DFT results

titanium cobalt silicide (TiCoSi) in Pnma, no. 62, (001) slab, film thickness 13.8 Å by rev-vdW-DF2 (remark: doubtful: it includes the strain energy of another functional's geometry) -> surface energy 3.02 J/m^2
SnZnSi2O6 in C2/c, (001) surface, 7.7 Å film by PBEsol -> surface energy 0.77 J/m^2
W-Mo compound WMo₃ in C2/m, no. 12, (100) slab, film thickness 8.9 Å by PBEsol -> surface energy 3.23 J/m^2
9R-ZnS, (11-20) slab, film thickness 5.6 Å by LDA -> surface energy 0.66 J/m^2
Zn5S4Te in I-4m2, (100) surface, 7.9 Å film by PBE -> surface energy 0.32 J/m^2
Pd-Ni compound PdNi₂ in C2/c, no. 15, (001) slab, film thickness 10.5 Å by vdW-DF (remark: doubtful: it includes the strain energy of another functional's geometry) -> surface energy 1.46 J/m^2
hcp Ru in P63/mmc, (0001) surface, 17.0 Å film by MS2 (remark: doubtful: it includes the strain energy of another functional's geometry) -> surface energy 3.06 J/m^2
tin germanide (SnGe) in P6₃/mmc, no. 194, (10-10) slab, film thickness 14.2 Å by PBE (remark: doubtful) -> surface energy 0.40 J/m^2
indium gallium aluminum phosphide (InGaAlP₃) in P3m1, no. 156, (11-20) slab, film thickness 7.9 Å by PBE+D3 (remark: doubtful: it includes the strain energy of another functional's geometry) -> surface energy 0.86 J/m^2
anatase-type ZrO2 in I41/amd, (110) surface, 5.7 Å film by PW91 (remark: doubtful: it includes the strain energy of another functional's geometry) -> surface energy 1.31 J/m^2 [measured: ZrO2 (amorphous): mean surface energy 0.7 J/m² (surface enthalpy, derived from experimental data)]
CuAl2-type Zr₂Ni, (101) slab, film thickness 10.2 Å by PBE -> surface energy 1.74 J/m^2
PdAu in P4/nmm, (100) surface, 7.2 Å film by EAM (force field) -> surface energy 1.43 J/m^2
WZ AlAs, (10-10) slab, film thickness 10.5 Å by PBE+D3(BJ) (remark: doubtful: it includes the strain energy of another functional's geometry) -> surface energy 0.86 J/m^2
InAl₂PAs₂ in Cm, no. 8, (010) slab, film thickness 4.1 Å by PBE+D4 (remark: doubtful: it includes the strain energy of another functional's geometry) -> surface energy 0.76 J/m^2
BiSbSe3 in Pnma, (100) surface, 5.8 Å film by PET-OMat-S (machine-learned potential) -> surface energy 0.02 J/m^2
B2 AlPd in Pm-3m, no. 221, (110) slab, film thickness 10.8 Å by MEAM (force field) -> surface energy 1.47 J/m^2
yttrium bismuth oxide (Y₂BiO₂) in I4/mmm, no. 139, (100) slab, film thickness 7.8 Å by r2SCAN -> surface energy 1.05 J/m^2
Pt3NiSi4 in P21/m, (010) surface, 3.5 Å film by PBEsol -> surface energy 1.46 J/m^2
α-Sr₂VO₄, (001) slab, film thickness 12.6 Å by MACE-MPA-0 (machine-learned potential) -> surface energy 0.57 J/m^2
FeNi2 in P2/m, (001) surface, 6.0 Å film by r2SCAN (remark: doubtful: it includes the strain energy of another functional's geometry) -> surface energy 2.28 J/m^2
gallium aluminum phosphide (GaAl₂P₃) in Imm2, no. 44, (010) slab, film thickness 11.7 Å by r2SCAN (remark: doubtful: it includes the strain energy of another functional's geometry) -> surface energy 1.08 J/m^2
LaAgSb2 in P4/nmm, (100) surface, 8.8 Å film by r2SCAN (remark: doubtful: it includes the strain energy of another functional's geometry) -> surface energy 0.92 J/m^2
Pt2Mo-type VNi₂ in Immm, no. 71, (001) slab, film thickness 11.3 Å by PBEsol -> surface energy 3.08 J/m^2
CaF2-type NiSi₂, (111) slab, film thickness 15.6 Å by PET-MAD-S 1.6 (machine-learned potential) -> surface energy 1.26 J/m^2